Relaxed structures from a DFT study of interstitial O near the interface of amorphous SiO2 on amorphous InGaZnO4

They can include metastable forms and reference structures, such as a clean host or a free molecule. Learned potentials proposed many of the starting structures, and made any amorphous part.

A periodic cell (Ga20In20O151Si35Zn20, charge +2), relaxed in r2SCAN:
246
Lattice="11 0 0 0 11 0 0 0 26.3236" pbc="T T T"
O 6.895 4.515 0.004
Si 9.333 10.058 0.118
O 7.638 9.944 0.196
O 4.716 10.242 0.182
O 6.739 1.862 0.408
O 9.789 0.516 0.517
Zn 8.864 2.114 0.53
O 1.551 7.426 0.53
O 4.659 3.711 0.584
Zn 0.452 5.74 0.583
Ga 6.29 0.128 0.74
O 2.138 2.474 0.741
O 2.048 10.376 0.844
In 5.416 5.768 0.919
O 9.544 5.989 0.988
O 6.618 7.469 1.172
O 10.015 9 1.177
In 8.621 7.545 1.866
Ga 0.913 8.688 1.881
Zn 3.02 3.84 1.955
O 9.11 3.191 2.124
In 1.882 0.973 2.205
O 1.079 4.691 2.206
O 6.084 10.796 2.523
Zn 4.632 9.361 2.611
O 4.307 5.375 2.673
O 2.732 8.419 2.811
Ga 10.733 3.546 2.861
O 10.972 7.445 3.089
O 6.03 2.804 3.177
O 0.717 10.18 3.208
Zn 7.876 2.404 3.305
O 3.521 10.9 3.321
O 0.487 1.969 3.417
O 3.162 2.505 3.441
Zn 3.7 6.967 3.714
O 8.169 8.535 3.652
Ga 5.554 4.473 3.771
O 7.008 5.608 3.844
Zn 0.805 5.869 3.88
Zn 7.444 10.284 3.854
In 5.036 1.181 4.012
Ga 2.287 9.778 4.12
O 8.582 0.844 4.225
O 5.153 8.237 4.231
O 10.377 4.452 4.5
In 10.651 0.519 4.715
Zn 6.843 7.382 4.788
In 9.96 8.166 4.768
O 2.436 6.118 4.932
Ga 2.523 2.171 5.147
In 8.421 4.901 5.254
O 6.255 10.911 5.33
O 1.736 0.513 5.441
O 4.754 4.56 5.432
O 7.244 3.2 5.618
O 2.694 8.981 5.694
O 8.59 6.9 5.808
O 4.227 1.836 5.911
Zn 5.089 9.331 5.937
O 10.345 9.806 5.901
O 0.206 6.937 6.033
In 7.902 1.306 6.304
O 1.831 3.525 6.253
Zn 10.843 3.559 6.335
Ga 3.14 4.921 6.277
O 10.071 1.767 6.373
Ga 1.936 7.451 6.396
Ga 5.63 3.528 6.737
O 6.199 7.905 6.893
O 9.391 4.688 7.235
In 2.125 10.453 7.252
O 3.16 6.426 7.404
Ga 10.024 6.469 7.406
O 6.124 1.849 7.623
O 4.292 10.131 7.574
O 7.953 10.447 7.56
Ga 4.524 0.965 7.651
O 6.461 4.932 7.739
Zn 10.496 9.405 7.836
O 3.941 3.91 7.874
O 1.41 8.55 8.015
Ga 7.522 8.535 7.967
Zn 5.237 6.602 8.07
O 9.248 7.949 8.244
O 2.788 1.245 8.269
Zn 10.308 1.524 8.381
O 8.452 2.243 8.458
Ga 2.379 3.013 8.488
O 8.955 10.601 8.531
O 0.49 10.949 8.532
Ga 7.926 4.072 8.572
O 0.411 6.013 8.669
O 0.528 3.152 8.778
Ga 6.807 1.524 9.428
In 2.208 6.985 9.37
O 4.28 7.678 9.47
O 6.881 8.983 9.635
O 5.079 0.692 9.719
Ga 10.756 4.609 9.664
Zn 4.887 4.246 9.806
In 4.824 9.606 9.8
O 8.924 4.948 9.889
O 6.633 3.32 9.963
Zn 1.02 9.827 10.191
O 3.188 3.086 10.252
O 6.192 6.022 10.492
O 3.406 5.627 10.558
O 2.893 10.161 10.804
O 7.679 0.741 10.874
In 8.411 9.675 10.866
O 10.344 10.442 10.907
In 3.215 1.178 10.979
O 1.358 8.056 11.046
Ga 7.889 5.892 11.184
O 0.516 5.015 11.305
Ga 4.729 6.761 11.308
O 9.807 2.596 11.412
Zn 2.354 4.3 11.512
O 8.94 7.349 11.626
In 7.783 2.731 11.816
Ga 10.612 0.994 11.89
O 1.325 1.656 11.966
O 4.778 8.538 12.029
In 0.133 6.954 12.329
O 5.759 2.53 12.39
Zn 10.587 3.915 12.646
O 7.655 4.699 12.592
In 2.72 8.963 12.774
O 7.584 9.538 12.803
O 3.641 1.125 13.07
O 4.539 5.753 13.064
O 9.921 0.111 13.428
O 2.42 4.211 13.446
O 2.178 6.91 13.377
Zn 8.505 7.926 13.524
Ga 5.765 9.22 13.535
Si 5.133 1.55 13.56
O 5.962 0.16 13.72
Zn 7.932 0.242 13.721
O 10.25 5.564 13.652
O 10.386 8.443 13.654
O 1.355 10.201 13.737
In 5.977 4.317 13.857
Si 3.094 5.657 13.899
In 1.926 2.087 13.987
O 8.219 2.135 13.997
O 10.856 2.699 14.122
Si 10.825 9.922 14.148
O 6.67 7.776 14.362
O 4.093 9.239 14.513
O 5.107 2.622 14.751
Si 9.469 2.576 14.977
Si 9.771 5.499 15.201
O 8.661 6.691 15.413
O 9.096 4.063 15.51
O 6.361 5.343 15.525
O 3.416 5.66 15.479
Si 7.012 6.774 15.624
O 10.355 10.043 15.702
O 2.168 2.074 15.956
O 0.049 5.713 16.141
Si 4.047 9.712 16.095
O 9.719 1.565 16.203
O 5.381 10.596 16.295
O 2.737 10.561 16.477
O 7.893 10.783 16.475
Si 9.497 0.025 16.662
O 4.421 3.755 17.046
Si 3.594 5.125 17.012
O 6.623 7.467 17.019
Si 2.475 1.04 17.136
O 4.178 8.471 17.102
Si 6.511 0.193 17.267
O 6.308 1.796 17.382
O 2.099 4.942 17.622
Si 0.587 5.52 17.646
Si 4.973 2.549 17.948
Si 5.239 7.526 17.878
O 3.788 1.444 18.011
O 4.46 6.122 17.956
O 1.243 0.991 18.171
O 9.93 10.775 18.183
O 0.585 7 18.301
O 10.59 4.549 18.478
O 6.458 10.554 18.752
Si 10.923 0.734 19.045
O 10.058 2.079 19.291
O 5.726 8.093 19.32
O 5.37 3.118 19.414
O 2.61 8.096 19.639
Si 10.342 3.59 19.759
Si 1.156 7.385 19.751
Si 5.858 9.611 19.921
O 0.327 0.051 20.439
O 3.134 4.037 20.415
O 4.334 9.968 20.354
O 0.163 8.415 20.504
O 1.326 6.033 20.611
O 0.668 3.511 20.666
Si 4.712 3.872 20.668
O 9.123 4.143 20.698
O 5.279 5.379 20.879
Si 3.331 8.826 20.902
Si 1.782 4.57 21.095
Si 0.612 9.743 21.331
O 6.717 9.748 21.276
O 2.174 9.579 21.743
O 4.061 7.667 21.788
O 4.962 3.022 22.021
Si 5.022 6.406 22.101
Si 8.831 3.962 22.278
O 7.545 3.03 22.528
O 6.485 6.959 22.471
O 1.942 4.659 22.696
O 10.799 9.865 22.701
O 6.057 0.83 22.849
Si 6.725 10.357 22.798
O 8.912 8.034 22.875
Si 6.109 2.426 22.982
O 10.177 3.408 22.985
O 8.552 5.393 23.065
O 8.299 10.592 23.146
Si 7.869 6.874 23.25
O 4.384 5.543 23.351
Si 9.431 9.484 23.42
Si 2.936 5.013 23.901
O 6.03 9.393 23.879
O 5.785 2.865 24.517
Si 10.586 3.395 24.553
O 2.358 6.291 24.736
O 0.745 2.301 24.815
O 2.981 3.651 24.806
O 7.595 6.917 24.865
O 9.729 9.44 25.003
O 2.83 9.041 25.111
O 2.996 0.871 25.182
O 10.913 4.875 25.183
O 9.135 3.123 25.28
Si 2.248 2.327 25.44
In 8.717 5.225 25.609
In 6.179 8.419 25.635
Si 2.751 7.519 25.716
Si 3.13 10.421 25.944
Si 5.958 3.18 26.088
O 4.308 7.234 26.191

A periodic cell (Ga20In20O151Si35Zn20, charge +2), relaxed in r2SCAN:
246
Lattice="11 0 0 0 11 0 0 0 26.3236" pbc="T T T"
O 6.92 4.564 -0.001
Si 9.361 10.098 0.08
O 4.777 10.306 0.096
O 7.67 9.993 0.181
O 9.834 0.563 0.423
O 6.774 1.916 0.434
Zn 8.907 2.153 0.502
Zn 0.491 5.823 0.537
O 1.602 7.497 0.511
O 4.689 3.769 0.593
Ga 6.32 0.173 0.728
O 2.195 2.514 0.725
O 2.121 10.415 0.815
In 5.452 5.824 0.929
O 9.585 6.066 0.968
O 6.658 7.523 1.163
O 10.056 9.071 1.159
Ga 0.985 8.78 1.849
Zn 3.07 3.891 1.944
In 8.659 7.621 1.851
O 9.149 3.269 2.069
In 1.947 1.023 2.185
O 1.133 4.764 2.153
O 6.104 10.828 2.507
O 4.355 5.444 2.694
Zn 4.67 9.415 2.681
Ga 10.767 3.64 2.812
O 2.795 8.49 2.828
O 0.045 7.532 3.063
O 0.788 10.286 3.136
Zn 7.899 2.482 3.226
O 6.055 2.879 3.18
O 0.523 2.061 3.338
O 3.556 10.964 3.342
O 3.211 2.571 3.443
O 8.22 8.596 3.65
Zn 3.738 7.032 3.748
Ga 5.601 4.547 3.804
Zn 0.891 5.949 3.797
O 7.055 5.684 3.861
Zn 7.475 10.342 3.855
In 5.068 1.248 4.018
Ga 2.297 9.855 4.141
O 8.605 0.926 4.165
O 5.2 8.286 4.303
O 10.408 4.587 4.434
In 10.695 0.63 4.63
In 10.014 8.19 4.75
Zn 6.898 7.454 4.819
O 2.439 6.205 4.939
Ga 2.584 2.241 5.156
In 8.462 4.984 5.283
O 6.26 10.961 5.295
O 1.78 0.599 5.426
O 4.79 4.647 5.463
O 7.251 3.308 5.604
O 2.667 9.047 5.712
O 10.595 9.861 5.737
O 8.617 6.989 5.837
O 4.277 1.917 5.945
Zn 5.159 9.379 5.996
O 0.212 7.036 6.123
In 7.966 1.459 6.236
O 1.879 3.604 6.227
Zn 10.914 3.737 6.249
O 10.165 1.942 6.25
Ga 3.153 4.998 6.258
Ga 1.937 7.542 6.463
Ga 5.619 3.541 6.759
O 6.211 7.923 7.001
O 9.445 4.772 7.25
O 8.459 10.63 7.166
In 2.088 10.52 7.259
O 3.146 6.457 7.416
Ga 9.998 6.601 7.475
O 6.177 1.873 7.604
Zn 10.219 9.665 7.628
O 4.283 10.149 7.566
Ga 4.583 0.963 7.7
O 6.495 4.905 7.798
O 3.986 3.974 7.913
Zn 5.232 6.53 8.066
Zn 10.441 1.679 8.242
Ga 7.429 8.537 8.209
O 1.53 8.641 8.157
O 7.484 10.486 8.21
O 2.826 1.283 8.317
O 9.222 8.117 8.301
O 0.355 0.001 8.444
O 8.569 2.209 8.394
Ga 2.464 3.074 8.532
Ga 7.947 4.004 8.604
O 0.62 3.246 8.79
O 0.358 6.138 8.751
Ga 6.98 1.299 9.333
In 2.22 7.008 9.4
O 4.336 7.589 9.501
Ga 10.755 4.666 9.647
O 5.145 0.617 9.7
In 4.804 9.546 9.841
O 6.746 3.129 9.945
Zn 5.029 4.11 9.9
O 8.915 4.936 9.899
O 6.829 8.721 9.944
Zn 0.953 9.689 9.993
O 3.281 3.09 10.307
O 3.261 5.669 10.646
O 6.104 5.776 10.614
O 2.848 10.108 10.725
O 10.31 10.314 10.811
O 7.743 0.6 10.904
In 3.177 1.123 10.902
O 1.318 8.049 11.105
In 8.403 9.511 11.06
Ga 7.85 5.769 11.246
O 0.463 4.945 11.336
Ga 4.682 6.684 11.348
O 9.758 2.501 11.405
Zn 2.318 4.253 11.534
O 8.875 7.244 11.714
Ga 10.572 0.878 11.796
In 7.724 2.563 11.837
O 1.274 1.594 11.887
O 4.717 8.468 12.057
O 5.687 2.489 12.372
In 0.135 6.882 12.368
Zn 10.48 3.843 12.618
O 7.676 4.548 12.633
In 2.663 8.929 12.749
O 3.573 1.057 13.011
O 7.582 9.428 12.995
O 4.504 5.664 13.097
O 9.877 0.03 13.356
O 2.146 6.853 13.403
Si 5.06 1.477 13.521
O 2.373 4.147 13.469
O 5.897 0.089 13.635
Zn 8.487 7.799 13.636
Ga 5.715 9.128 13.564
O 10.231 5.485 13.666
O 10.375 8.382 13.666
O 1.324 10.187 13.732
Zn 7.873 0.157 13.872
In 1.866 2.002 13.936
In 5.936 4.211 13.864
Si 3.055 5.591 13.92
O 8.171 2.053 14.046
O 10.804 2.644 14.095
Si 10.793 9.881 14.121
O 6.553 7.617 14.371
O 4.041 9.183 14.522
O 5.041 2.512 14.745
Si 9.437 2.522 14.982
Si 9.748 5.431 15.212
O 8.611 6.614 15.393
O 9.08 4.002 15.538
O 3.378 5.623 15.501
O 6.351 5.196 15.556
Si 6.948 6.651 15.634
O 10.32 10.014 15.677
O 2.13 1.996 15.912
O 0.014 5.694 16.149
Si 4.023 9.665 16.095
O 9.73 1.531 16.213
O 5.356 10.567 16.253
O 7.867 10.778 16.404
O 2.709 10.497 16.496
Si 9.478 10.994 16.648
Si 3.555 5.087 17.03
O 6.607 7.354 17.035
Si 2.442 0.99 17.116
O 4.376 3.716 17.054
O 4.196 8.439 17.112
Si 6.484 0.167 17.226
O 6.274 1.763 17.372
O 2.059 4.903 17.638
Si 0.557 5.501 17.654
Si 4.935 2.508 17.946
Si 5.228 7.471 17.895
O 3.75 1.403 17.994
O 4.417 6.085 17.979
O 1.198 0.957 18.14
O 9.88 10.748 18.178
O 0.568 6.987 18.293
O 10.552 4.538 18.482
O 6.471 10.499 18.696
Si 10.886 0.711 19.03
O 10.04 2.064 19.288
O 5.735 8.057 19.324
O 5.339 3.067 19.415
O 2.605 8.092 19.607
Si 1.156 7.373 19.736
Si 10.323 3.574 19.761
Si 5.869 9.59 19.89
O 4.342 9.96 20.303
O 0.304 0.032 20.42
O 3.125 4.002 20.433
O 0.168 8.399 20.5
O 1.338 6.021 20.59
O 0.655 3.506 20.662
Si 4.707 3.848 20.668
O 9.106 4.13 20.698
O 5.271 5.362 20.845
Si 3.337 8.826 20.861
Si 1.775 4.559 21.095
O 6.726 9.773 21.24
Si 0.619 9.734 21.315
O 4.069 7.668 21.746
O 2.188 9.588 21.705
O 4.978 3.026 22.033
Si 5.03 6.406 22.058
Si 8.836 3.973 22.284
O 6.498 6.954 22.416
O 7.56 3.033 22.553
O 1.934 4.681 22.696
O 10.826 9.853 22.696
O 8.915 8.043 22.839
Si 6.749 10.369 22.767
O 6.073 0.836 22.859
Si 6.122 2.432 22.999
O 10.197 3.438 22.975
O 8.557 5.409 23.055
O 8.327 10.607 23.099
Si 7.867 6.89 23.223
O 4.392 5.561 23.317
Si 9.443 9.486 23.392
O 6.077 9.377 23.832
Si 2.948 5.05 23.884
O 5.801 2.873 24.536
Si 10.612 3.453 24.541
O 2.387 6.337 24.719
O 0.77 2.361 24.816
O 3.012 3.697 24.797
O 7.592 6.945 24.837
O 9.723 9.431 24.978
O 3.016 0.917 25.14
O 2.88 9.085 25.069
O 10.934 4.94 25.156
O 9.16 3.187 25.27
Si 2.279 2.372 25.424
In 8.739 5.282 25.604
In 6.203 8.468 25.623
Si 2.796 7.57 25.689
Si 3.182 10.469 25.897
Si 5.987 3.226 26.098
O 4.348 7.276 26.17

A periodic cell (Ga20In20O151Si35Zn20, charge -1, net moment 1 μB), relaxed in r2SCAN:
246
Lattice="11 0 0 0 11 0 0 0 26.3236" pbc="T T T"
O 6.871 4.554 0.022
Si 9.297 10.092 0.128
O 4.782 10.354 0.105
O 7.61 9.995 0.193
O 9.749 0.564 0.456
O 6.725 1.918 0.453
O 1.513 7.535 0.548
O 4.62 3.768 0.563
Zn 0.445 5.822 0.618
Zn 8.856 2.18 0.683
O 2.067 2.58 0.71
Ga 6.311 0.181 0.82
O 2.113 10.511 0.795
In 5.405 5.82 0.94
O 9.545 6.045 1.042
O 6.688 7.452 1.155
O 9.955 9.036 1.193
Zn 2.969 3.959 1.933
Ga 0.764 8.746 2.008
In 8.638 7.548 2.065
In 1.871 1.046 2.175
O 9.127 3.197 2.284
O 1.066 4.837 2.252
O 6.16 10.887 2.614
O 4.306 5.448 2.682
Zn 4.754 9.479 2.885
Ga 10.739 3.698 2.96
O 2.375 8.453 3
O 0.662 10.431 3.084
O 6.065 2.989 3.181
O 10.693 7.566 3.207
O 3.19 2.543 3.276
O 3.494 10.894 3.282
O 0.604 2.172 3.536
Zn 7.889 2.579 3.621
Zn 3.533 7.031 3.649
In 4.991 1.323 3.841
Ga 5.595 4.639 3.824
O 8.021 8.571 3.759
O 7.108 5.697 3.966
Zn 0.666 6.085 4.05
O 5.075 8.138 4.182
Ga 2.133 9.929 4.229
Zn 7.38 10.33 4.307
O 8.546 0.913 4.377
O 10.353 4.6 4.585
In 10.672 0.657 4.7
O 2.374 6.208 4.941
Ga 2.505 2.334 5.006
Zn 6.793 7.41 4.955
In 9.782 8.392 4.987
O 1.901 0.633 5.377
O 5.787 10.964 5.406
O 4.85 4.813 5.5
In 8.427 4.988 5.519
O 4.297 2.163 5.69
O 7.364 3.193 5.66
O 2.806 9.068 5.744
O 0.153 9.823 5.681
Zn 4.842 9.132 5.986
O 8.621 6.955 6.077
O 0.164 7.116 6.143
O 1.907 3.64 6.177
O 8.553 9.85 6.165
Ga 3.168 5.073 6.283
O 10.21 1.882 6.372
Zn 10.943 3.711 6.383
In 8.068 1.278 6.547
Ga 1.877 7.637 6.496
Ga 5.654 3.647 6.767
O 6.243 8.011 6.847
Ga 4.738 0.863 6.997
In 2.114 10.582 7.284
O 9.567 4.803 7.428
O 2.908 6.452 7.442
Zn 10.258 9.845 7.482
O 6.045 1.987 7.63
Ga 9.989 6.742 7.568
Ga 7.563 9.132 7.644
O 4.366 10.161 7.649
O 6.695 4.988 7.728
O 4.029 4.054 7.891
O 3.07 1.296 8.024
O 1.61 8.711 8.199
O 7.528 10.952 8.172
O 0.387 0.08 8.445
Zn 10.478 1.749 8.421
Ga 2.575 2.984 8.428
O 9.291 8.369 8.386
O 8.605 2.279 8.496
Zn 5.976 6.83 8.504
Ga 8.001 4.024 8.649
O 0.728 3.307 8.717
O 0.3 6.309 8.893
Ga 6.856 1.311 9.313
In 2.324 6.983 9.393
O 6.862 8.682 9.424
O 4.384 7.597 9.517
Ga 10.819 4.704 9.583
In 4.867 9.575 9.7
Zn 4.926 4.133 9.79
O 6.668 3.201 9.921
O 8.985 4.799 10.034
Zn 1.011 9.642 9.959
O 5.331 0.531 10.199
O 3.271 2.956 10.236
O 6.287 5.992 10.487
O 3.468 5.526 10.576
In 8.561 9.111 10.567
O 2.889 10.098 10.724
O 10.324 10.224 10.76
O 7.764 0.687 10.991
In 3.352 1.07 11.026
O 1.435 7.978 11.119
O 9.779 2.357 11.347
O 0.578 4.868 11.285
Ga 7.947 5.782 11.258
Ga 4.762 6.674 11.321
Zn 2.415 4.17 11.484
O 9.068 7.199 11.59
Ga 10.656 0.767 11.751
In 7.739 2.747 11.762
O 1.347 1.506 11.921
O 4.758 8.411 12.064
In 0.24 6.795 12.35
O 5.739 2.505 12.418
Zn 10.624 3.715 12.525
O 7.556 9.326 12.474
O 7.636 4.648 12.662
In 2.732 8.902 12.71
Zn 7.974 0.143 13.141
O 3.679 1.05 13.134
O 4.588 5.647 13.084
O 9.973 10.959 13.324
O 2.478 4.09 13.431
O 2.212 6.8 13.402
Ga 5.813 9.162 13.45
Zn 8.552 7.935 13.461
O 6.041 0.061 13.593
Si 5.202 1.469 13.588
O 10.275 5.396 13.599
O 10.438 8.31 13.651
O 1.395 10.095 13.78
O 8.248 1.996 13.857
Si 3.132 5.544 13.883
In 1.92 1.95 13.959
In 5.968 4.164 13.95
O 10.87 2.594 14.072
Si 10.849 9.81 14.115
O 6.793 7.837 14.415
O 4.138 9.204 14.489
O 5.225 2.43 14.864
Si 9.449 2.438 14.864
Si 9.771 5.341 15.137
O 9.06 3.92 15.431
O 8.706 6.556 15.408
O 6.327 5.363 15.511
O 3.416 5.568 15.478
Si 7.072 6.745 15.614
O 10.323 9.94 15.657
O 2.14 2.004 15.942
Si 4.097 9.694 16.048
O 9.701 1.464 16.126
O 0.049 5.526 16.103
O 5.386 10.641 16.261
O 2.766 10.498 16.48
O 7.896 10.685 16.582
Si 9.492 10.939 16.618
Si 3.612 5.095 17.015
O 6.711 7.403 17.047
Si 2.502 0.988 17.11
O 4.436 3.729 17.085
O 4.279 8.466 17.074
Si 6.512 0.175 17.271
O 6.356 1.779 17.45
Si 0.581 5.439 17.613
O 2.118 4.933 17.651
O 4.478 6.113 17.94
Si 5.303 7.493 17.854
O 3.814 1.395 17.989
Si 4.987 2.506 17.956
O 10.002 10.718 18.13
O 1.306 0.944 18.2
O 0.511 6.944 18.231
O 10.613 4.481 18.497
O 6.387 10.532 18.756
Si 10.958 0.678 19.013
O 10.094 2.021 19.285
O 5.737 8.053 19.324
O 5.325 3.055 19.453
O 2.534 8.063 19.564
Si 1.081 7.349 19.676
Si 10.35 3.527 19.776
Si 5.812 9.58 19.913
O 4.272 9.909 20.317
O 0.094 8.374 20.45
O 0.312 10.998 20.427
O 3.11 4.049 20.464
O 1.256 6.005 20.545
O 0.653 3.483 20.727
Si 4.686 3.829 20.698
O 9.104 4.059 20.69
Si 3.271 8.759 20.837
O 5.301 5.32 20.895
Si 1.745 4.585 21.113
Si 0.563 9.681 21.306
O 6.65 9.759 21.277
O 4.004 7.593 21.7
O 2.122 9.483 21.711
O 4.913 2.986 22.058
Si 5.007 6.385 22.076
Si 8.786 3.951 22.276
O 6.448 6.99 22.431
O 7.501 3.013 22.527
O 1.895 4.786 22.703
O 10.772 9.811 22.686
Si 6.702 10.347 22.805
O 6.028 0.816 22.9
O 8.873 8.032 22.87
Si 6.075 2.415 23.022
O 10.109 3.427 23.034
O 8.492 5.408 22.972
O 8.287 10.595 23.1
Si 7.822 6.872 23.233
O 4.364 5.567 23.346
Si 9.398 9.475 23.424
Si 2.9 5.107 23.916
O 6.056 9.347 23.873
O 5.776 2.882 24.545
Si 10.546 3.454 24.601
O 0.729 2.366 24.782
O 2.945 3.737 24.79
O 2.369 6.4 24.751
O 7.551 6.899 24.839
O 9.678 9.45 25.005
O 3.024 0.982 25.137
O 2.866 9.128 25.109
O 10.89 4.949 25.185
Si 2.226 2.404 25.426
O 9.132 3.183 25.388
In 8.697 5.291 25.695
In 6.186 8.474 25.695
Si 2.733 7.626 25.763
Si 3.184 10.53 25.922
Si 5.94 3.217 26.121
O 4.284 7.318 26.259

A periodic cell (Ga20In20O151Si35Zn20, charge -1, net moment 1 μB), relaxed in r2SCAN:
246
Lattice="11 0 0 0 11 0 0 0 26.3236" pbc="T T T"
O 4.831 10.326 0.009
Si 9.34 10.075 0.115
O 7.652 9.978 0.191
O 9.799 0.55 0.415
O 6.765 1.898 0.424
O 1.557 7.509 0.54
Zn 8.887 2.149 0.644
O 4.676 3.753 0.579
Zn 0.488 5.788 0.611
O 2.181 2.545 0.743
Ga 6.32 0.165 0.773
O 2.215 10.498 0.82
In 5.434 5.802 0.943
O 9.587 6.025 1.01
O 6.716 7.437 1.145
O 10.012 9.032 1.186
Zn 2.993 3.917 2.011
In 8.691 7.546 1.981
Ga 0.88 8.701 1.979
In 1.939 1.023 2.217
O 9.079 3.235 2.211
O 1.075 4.774 2.24
O 6.063 10.778 2.524
O 4.318 5.412 2.682
Zn 4.597 9.398 2.78
Ga 10.716 3.633 2.903
O 2.618 8.458 2.906
O 0.743 10.319 3.081
O 6.028 2.855 3.17
O 10.852 7.513 3.16
O 0.511 2.056 3.379
O 3.194 2.555 3.448
O 3.503 10.92 3.386
Zn 7.888 2.494 3.518
Zn 3.633 6.991 3.74
O 8.129 8.515 3.722
Ga 5.566 4.515 3.797
In 5.046 1.218 4.012
O 7.039 5.616 3.956
Zn 0.718 5.967 4.011
Zn 7.406 10.269 3.966
O 8.594 0.81 4.183
O 5.136 8.178 4.226
Ga 2.172 9.869 4.232
O 10.348 4.524 4.541
In 10.666 0.595 4.651
O 2.412 6.129 4.94
Zn 6.817 7.38 4.92
In 9.867 8.273 4.921
Ga 2.603 2.244 5.179
O 6.104 10.893 5.304
O 1.823 0.598 5.409
O 4.792 4.595 5.464
In 8.378 4.905 5.458
O 7.329 3.072 5.582
O 2.796 8.993 5.724
O 0.084 9.751 5.654
O 4.306 1.935 5.944
O 8.601 6.918 5.946
Zn 4.972 9.278 5.961
O 0.189 6.996 6.112
O 10.128 1.813 6.305
O 1.889 3.565 6.29
Zn 10.887 3.622 6.33
Ga 3.179 4.99 6.296
In 7.944 1.11 6.376
O 8.503 10 6.385
Ga 1.9 7.546 6.5
Ga 5.655 3.455 6.724
O 6.231 7.961 6.914
In 2.064 10.491 7.247
O 9.488 4.717 7.322
O 2.983 6.383 7.447
Ga 9.999 6.606 7.53
Zn 10.206 9.74 7.479
O 6.197 1.797 7.636
O 6.654 4.864 7.629
O 4.282 10.147 7.613
Ga 4.571 0.961 7.696
Ga 7.616 8.937 7.699
O 4.04 3.909 7.913
O 2.805 1.259 8.235
O 1.582 8.618 8.167
Zn 10.428 1.641 8.333
O 9.266 8.175 8.302
Zn 5.775 6.656 8.382
O 0.34 10.97 8.399
O 8.555 2.128 8.468
Ga 2.44 3.034 8.462
Ga 7.978 3.933 8.594
O 7.676 10.609 8.738
O 0.602 3.229 8.764
O 0.336 6.14 8.81
In 2.272 6.935 9.394
Ga 6.936 1.278 9.48
O 4.34 7.599 9.477
O 6.791 8.796 9.568
Ga 10.772 4.632 9.677
In 4.74 9.576 9.739
O 5.089 0.657 9.774
Zn 4.896 4.07 9.828
O 6.667 3.205 9.903
O 8.928 4.861 9.923
Zn 0.946 9.647 9.96
O 3.183 3.026 10.255
O 6.265 6.066 10.387
O 3.471 5.542 10.574
In 8.411 9.62 10.701
O 2.833 10.118 10.737
O 10.343 10.368 10.79
In 3.189 1.117 10.977
O 7.742 0.757 11.142
O 1.394 8.002 11.077
Ga 7.935 5.881 11.168
O 0.563 4.975 11.32
Ga 4.756 6.714 11.295
O 9.819 2.599 11.37
Zn 2.386 4.244 11.529
O 9.017 7.297 11.582
Ga 10.574 0.942 11.756
In 7.767 2.81 11.781
O 1.292 1.608 11.94
O 4.736 8.48 12.022
In 0.138 6.906 12.322
O 5.716 2.579 12.372
Zn 10.635 3.847 12.633
O 7.586 4.753 12.586
O 7.516 9.422 12.601
In 2.686 8.933 12.716
O 3.626 1.133 13.062
O 4.556 5.73 13.072
Zn 7.892 0.289 13.221
O 9.921 0.086 13.326
O 2.172 6.876 13.398
Zn 8.5 7.956 13.443
Si 5.137 1.56 13.536
O 2.443 4.172 13.463
Ga 5.771 9.223 13.465
O 5.95 0.144 13.606
O 10.247 5.512 13.643
O 10.384 8.421 13.634
O 1.358 10.181 13.737
O 8.214 2.136 13.924
In 5.952 4.239 13.907
Si 3.104 5.63 13.889
In 1.895 2.006 13.971
O 10.858 2.675 14.146
Si 10.807 9.921 14.082
O 6.712 7.839 14.394
O 4.095 9.239 14.481
O 5.13 2.529 14.807
Si 9.431 2.542 14.928
Si 9.753 5.453 15.181
O 8.676 6.659 15.433
O 9.065 4.028 15.498
O 6.338 5.376 15.51
O 3.412 5.651 15.481
Si 7.031 6.787 15.607
O 10.337 10.051 15.643
O 2.126 2.054 15.951
Si 4.067 9.722 16.045
O 0.038 5.645 16.136
O 9.655 1.552 16.185
O 5.38 10.633 16.263
O 2.75 10.548 16.47
Si 9.483 0.007 16.623
O 7.892 10.715 16.565
Si 3.604 5.134 17.006
O 6.658 7.452 17.034
Si 2.493 1.033 17.112
O 4.432 3.772 17.069
O 4.218 8.491 17.073
Si 6.506 0.199 17.253
O 6.343 1.806 17.394
O 2.111 4.947 17.637
Si 0.587 5.488 17.631
Si 4.99 2.544 17.927
Si 5.26 7.535 17.852
O 3.813 1.436 17.982
O 4.454 6.146 17.953
O 9.991 10.757 18.133
O 1.306 0.977 18.21
O 0.558 6.98 18.279
O 10.616 4.523 18.506
O 6.394 10.582 18.752
Si 10.958 0.703 19.02
O 10.099 2.048 19.3
O 5.716 8.101 19.313
O 5.366 3.087 19.419
O 2.588 8.1 19.605
Si 1.144 7.368 19.718
Si 10.366 3.556 19.777
Si 5.835 9.62 19.908
O 0.319 0.007 20.427
O 4.311 9.963 20.36
O 3.137 4.003 20.456
O 0.149 8.377 20.5
O 1.343 6.017 20.571
O 0.674 3.503 20.716
Si 4.721 3.839 20.675
O 9.133 4.089 20.71
O 5.284 5.35 20.87
Si 3.318 8.805 20.876
Si 1.791 4.573 21.113
Si 0.602 9.707 21.324
O 6.707 9.77 21.256
O 4.056 7.64 21.743
O 2.162 9.536 21.737
O 4.988 3 22.032
Si 5.037 6.399 22.076
Si 8.841 3.947 22.297
O 6.503 6.956 22.412
O 7.564 3.001 22.551
O 1.947 4.744 22.706
O 10.809 9.835 22.703
O 8.918 8.026 22.85
Si 6.744 10.343 22.79
O 6.067 0.812 22.892
Si 6.124 2.412 23.014
O 10.178 3.417 23.031
O 8.549 5.396 23.022
O 8.324 10.59 23.106
Si 7.867 6.871 23.23
O 4.405 5.569 23.345
Si 9.434 9.468 23.419
O 6.099 9.324 23.842
Si 2.946 5.091 23.916
O 5.8 2.876 24.534
Si 10.602 3.444 24.602
O 2.4 6.386 24.738
O 0.782 2.364 24.83
O 2.996 3.734 24.81
O 7.593 6.913 24.835
O 9.709 9.411 25
O 3.054 0.968 25.12
O 2.871 9.113 25.094
O 10.941 4.941 25.18
O 9.177 3.173 25.366
Si 2.288 2.397 25.451
In 8.732 5.274 25.66
Si 2.772 7.611 25.745
In 6.219 8.464 25.675
Si 3.224 10.515 25.892
Si 5.98 3.208 26.11
O 4.321 7.307 26.244
O 6.908 4.549 26.32
